Crystal, Symmetry, System, Method, Remark, IP [eV]
monoclinic WMo2Se4Te2, Cm, "freestanding sheet, layer count 1", LDA, doubtful, 5.72
trigonal Ir2BiO6(11-20) surface, P-31m, 10.6 Å thick film, HISS, not the ground state; doubtful, 6.37
monoclinic In5Ga3Te4Se4, Cm, "freestanding sheet, layer count 1", r²SCAN+D3(BJ)-ATM, doubtful, 5.40
SnTiO3, P21/m, "(010) surface, 5.6 Å film", PBEsol+U, -, 5.33
tetragonal HfGeO4 (hafnium germanate), I4_1/amd, "(110) facet, 11.8 Å thick film", TASK, -, 8.12
monoclinic In5P2As3(100) surface, C2, 19.0 Å thick film, r2SCAN, -, 4.85
rhombohedral In2ZrI6, R-3, "freestanding sheet, 4 layers thick", HISS, -, 6.15
hexagonal BaHfAs2(11-20) surface, P6_3/mmc, 4.0 Å thick film, r2SCAN, -, 4.03